* NbScSi2(010) slab (Pmc21, #26), 5.2 Å thick film: PBE work function 3.96 eV